Ti2MoAu (P4/mmm)
functional: HSE06
calculated VBM–CBM gap: 0.00 eV